DFT results

high quartz (silica)
functional: r2SCAN meta-GGA
remark: doubtful: it includes the strain energy of another functional's geometry
total energy with respect to the P1 structure: -43.80 meV/atom